DFT results

At the r²SCAN level, 4H-SiC (P63mc) with Te on 2.78% of the Si sites (1.3×10²¹ cm⁻³) (periodic array of neutral dopants, site beside 4 C (quasi-cubic), at the undoped r2SCAN lattice, site symmetry m, no spin-orbit coupling) (remark: not checked against measurements; another form is close in energy, and other methods may prefer it; one dopant per cell can't show mixed charge states) shows a host-band free-carrier count per dopant of 0.00. At the LAK on r2SCAN geometries level, N-substituted Si3Ge (P-4m2, 4.17% of the Si sublattice, dopant concentration 1.5×10²¹ cm⁻³) (ordered alloy, periodic array of neutral dopants, site beside 4 Si, at the undoped r2SCAN lattice, site symmetry m, no spin-orbit coupling) (remark: not checked against measurements; another form is close in energy, and other methods may prefer it; one dopant per cell can't show mixed charge states) shows a host-band free-carrier count per dopant of 0.00. At the LAK on r2SCAN geometries level, heavily Sn-doped 4H-SiC (P6_3mc) with 2.78% substitution on the Si sublattice (1.3×10²¹ cm⁻³) (ordered neutral h-site dopants, 4 C neighbors, undoped-host lattice (r2SCAN), site sym. 3m, w/o SOC) (remark: not checked against measurements; another form is close in energy, and other methods may prefer it) shows a host-band free-carrier count per dopant of 0.00.